Computed values

Calculations on Ca3Sc3Sn2TaO14 (space group P321) with hybrid DFT (HSE06) yield an E$_{form}$ of -2.87 eV per atom. Calculations on LaCaNaBr$_6$ (space group P3) with optB88-vdW (remark: doubtful: it includes the strain energy of another functional's geometry) yield an E$_{form}$ of -2.53 eV per atom. Calculations on Sc$_3$GeN (space group Pm$\bar{3}$m) with DFT (LDA) yield an E$_{form}$ of -1.45 eV per atom. With PET-OMat-S (machine-learned potential), we obtain for AuZnGa2 (space group Cmcm) an E$_{form}$ of -0.13 eV per atom. Calculations on TiMoTaC3 (space group P3m1) with DFT (PBEsol) yield an E$_{form}$ of -0.54 eV per atom. With rVV10, we obtain for C$_{14}$H$_4$Se$_{12}$ (space group P2$_1$) an E$_{form}$ of 0.46 eV per atom. With DFT (PBEsol), we obtain for ZrIn$_3$Bi$_3$Te$_8$ (space group R$\bar{3}$m) an E$_{form}$ of -0.34 eV per atom. With DFT (r2SCAN), we obtain for Cd$_2$Pd$_5$Cu (space group I4/mmm) an E$_{form}$ of -0.26 eV per atom. Calculations on ZnCaBaS$_3$ (space group Cmcm) with DFT (r2SCAN) yield an E$_{form}$ of -1.94 eV per atom. Calculations on CuCr2IO6 (space group R3) with hybrid DFT (HSE06) (remark: doubtful: it includes the strain energy of another functional's geometry) yield an E$_{form}$ of -1.13 eV per atom. With DFT (r2SCAN), we obtain for UPSe (space group P4/nmm) an E$_{form}$ of -1.31 eV per atom. Calculations on PbSnCaSrTe$_4$ (space group P2/m) with hybrid DFT (HSE06) yield an E$_{form}$ of -1.09 eV per atom. With TM, we obtain for Sc4C3P (space group R-3m) an E$_{form}$ of -0.54 eV per atom. With DFT (PBEsol), we obtain for AgSn2InTe4 (space group Imma) (Imma order with 62% unlike pairs) an E$_{form}$ of -0.20 eV per atom. With SOGGA11, we obtain for In$_5$P$_2$As$_3$ (space group I$\bar{4}$m2) an E$_{form}$ of -0.17 eV per atom. With SCAN, we obtain for SnTiS$_4$ (space group P2/m) (remark: doubtful: it includes the strain energy of another functional's geometry) an E$_{form}$ of -0.92 eV per atom. Calculations on Mg$_2$Hg$_4$SeTe$_5$ (space group Cm) with DFT (PBEsol) yield an E$_{form}$ of -0.39 eV per atom. Calculations on Co8NiAg (space group P3m1) with DFT (r2SCAN) (remark: doubtful: it includes the strain energy of another functional's geometry) yield an E$_{form}$ of 0.11 eV per atom. Calculations on WSrF$_6$ (space group C2/m) with DFT (r2SCAN) (remark: doubtful: it includes the strain energy of another functional's geometry) yield an E$_{form}$ of -3.06 eV per atom. With TM, we obtain for Bi$_2$InAu$_2$Ag (space group P$\bar{4}$m2) an E$_{form}$ of 0.03 eV per atom. With DFT (r2SCAN), we obtain for GaMnZrC (space group P$\bar{6}$m2) (remark: doubtful) an E$_{form}$ of -0.39 eV per atom. With DFT (LDA), we obtain for Si5Se5S (space group Cm) an E$_{form}$ of -0.17 eV per atom. With PET-OMat-S (machine-learned potential), we obtain for Zn$_2$CdMg$_2$Se$_5$ (space group I$\bar{4}$m2) an E$_{form}$ of -0.90 eV per atom. With DFT (LDA), we obtain for Os$_2$BC$_3$ (space group Fmm2) (remark: doubtful: it includes the strain energy of another functional's geometry) an E$_{form}$ of 0.56 eV per atom.